| crystal | space group | case | theory | calculated smallest valence-to-conduction band gap at the same k-point [eV] |
|---|---|---|---|---|
| tetragonal As1 Ca1 Cu1(110) slab | I41md | 4.3 Å film | HSE | 0.625 |
| monoclinic Cd1 Mg1 Se1 Te1(010) slab | Cc | 4.4 Å film | r2SCAN+D3(BJ)-ATM | 2.963 |